Computed values

low-cristobalite SiO2 (101) facet terminated by single silanols at 4.9/nm², C atom (in C5H5MgO3; bonded to H and 2 C; C-C 1.34 to 1.49 Å) of the adsorbed product of the step O-Mg(C5H5)* + O3 → O-Mg(C5H5O3)* (earlier: MgCp2 binds at O-H and loses Cp as CpH), θ = 0.61 nm⁻²; PBEsol ΔSCF on r2SCAN+rVV10 geometries (remark: not checked against measurements; the product may have lower forms); core-level C 1s binding-energy shift (relative to C bonded to H, 2 C and Mg in gaseous MgCp2): -1.37 eV
trisilylamine adsorbed on Ge(100)-(2×1), with one Cl on each dimer atom, coverage 0.78 per nm², reacted: split into Si3NH8Cl (with Cl from the surface, unbound) and H (on Ge), 1 Si-H bond opened; HSE06-D3//r2SCAN+rVV10 (remark: not checked against measurements; other products may be lower); reactive adsorption energy from the gas (negative if exothermic): -1.00 eV
amorphous In-Ga-Zn oxide (In:Ga:Zn = 3:1:1), O atom (bonded to 4 In; 3.39 Å from the defect) at interstitial H (charge -1; as H on metal; nearest metals In at 1.8 Å, In at 1.9 Å, In at 3.1 Å, In at 3.3 Å and Ga at 3.4 Å); LAK on r2SCAN geometries (remark: such values missed their lab check; a learned potential made the glass; usually not the lowest form at this charge); quadrupole coupling C_Q of ¹⁷O: 1.88 MHz
reaction Rh(Me-amd)(CO)2* → Rh(Me-amd)(CO)* + CO* on Rh(111) precovered with 5.1 C2H5 per nm², 1.57 nm² cell, Me-amd: N,N'-dimethylacetamidinate; harmonic transition-state theory on RPBE//rev-vdW-DF2 (remark: any barrier to entering the layer is left out; may be too fast, as any rise to the separated fragments isn't counted); log10 of the reaction probability per collision from the gas (300 °C, if the layer doesn't block it): -24.1
(100) facet of LiF, ligand transfer F* + HBr → Br* + HF, which hands Br to a top Li atom (originally bonded to 5 F), periodic surface cell, 1.18 nm² in area; ωB97M-V//r2SCAN+rVV10 (remark: not checked against measurements); adsorption energy before reaction (negative if bound): -0.21 eV; reaction energy (from the separated reactants to the separated products): 0.28 eV; reaction energy (from the separated reactants to the adsorbed products, before desorption): -0.07 eV; desorption energy of the gaseous product: 0.34 eV
clean (110) surface of tungsten, intact adsorbed SiH2I2, θ = 0.88 nm⁻²; r2SCAN on r2SCAN+rVV10 geometries (remark: at best metastable, as a reacted form is lower); work function with the adsorbate: 4.56 eV
HfB2 (P6/mmm), Fe migration by the vacancy mechanism, on Hf's site, paired with a vacancy of Hf; RPBE on r2SCAN geometries (remark: not checked against measurements; an upper bound; activation energies built on it missed their lab check); migration barrier (within the (001) plane): 4.78 eV; top of the highest hop in which the guest moves (above the lowest guest-vacancy pair): 1.98 eV
gaseous Ru(acac)(CO), name: (acetylacetonato)(carbonyl)ruthenium; binary-encounter-Bethe (BEB) theory on G0W0 levels//ωB97X-D3(BJ) (remark: not checked against measurements); total electron-impact ionization cross section at 50 eV: 24.4 Å²; total electron-impact ionization cross section at 70 eV: 26.1 Å²; total electron-impact ionization cross section at 100 eV: 25.8 Å²; total electron-impact ionization cross section at 200 eV: 21.1 Å²; total electron-impact ionization cross section at 500 eV: 12.7 Å²; total electron-impact ionization cross section at 1000 eV: 7.76 Å²
amorphous indium-gallium oxide (2:1 In:Ga), In atom (bonded to 5 O; to 6 O without the defect; 2.55 Å from the defect) at an O vacancy (charge +2; the missing O was bonded to 2 In and 1 Ga; nearest metals Ga at 2.0 Å, In at 2.3 Å, In at 2.6 Å, Ga at 2.9 Å and Ga at 3.7 Å); LAK on r2SCAN geometries (remark: such values missed their lab check, which had only other elements; a learned potential made the glass); quadrupole coupling C_Q of ¹¹⁵In: 239 MHz
NO adsorbed on GaN(0001) with NH2 on 3/4 of the top Ga atoms and NH3 on the remaining 1/4, coverage 0.95 × 10¹⁴ cm⁻², molecular state; HSE06-D3//r2SCAN+rVV10 (remark: not checked against measurements; the slab has an unscreened polarization field); adsorption energy (negative if bound): -0.13 eV
In-Ga-Zn oxide (amorphous, 1:4:1 metal atomic ratio), O atom (bonded to 2 Ga and 1 Zn; 3.83 Å from the defect) at interstitial H (charge +1; as a hydroxyl; nearest metals Ga at 2.3 Å, Zn at 2.4 Å, Zn at 2.4 Å, Ga at 2.7 Å and Ga at 3.0 Å); LAK on r2SCAN geometries (remark: such values missed their lab check; a learned potential made the glass); quadrupole coupling C_Q of ¹⁷O: 3.86 MHz
tetragonal moly disilicide (#139), unsupported nanowire of diameter 2.04 nm with its axis along [100], made, 78 atoms per unit cell, composition Mo26Si52, T = 300 K, transport along the wire axis; r²SCAN (remark: not checked against measurements; magnetic here, unlike the bulk, perhaps spuriously; functionals differ widely on its moments; its moments gain little, and may vanish with more k-points); ballistic conductance (Fermi level shifted by -0.2 eV): 12.8 G₀; ballistic conductance (Fermi level shifted by -0.1 eV): 11.4 G₀; ballistic conductance (Fermi level shifted by +0.1 eV): 11.9 G₀; ballistic conductance (Fermi level shifted by +0.2 eV): 13.2 G₀